First-principles data

With r2SCAN meta-GGA, we obtain for interstitial B diffusion in NbSi2 (#180) (B surrounded by 1 Si and 1 Nb at the rate-determining saddle point for three-dimensional diffusion) a shortest B-Si distance of 1.83 Å, a shortest B-Nb distance of 1.99 Å, a distance of B from the nearest ideal Si site of 1.16 Å and a length of B's hop of 3.27 Å.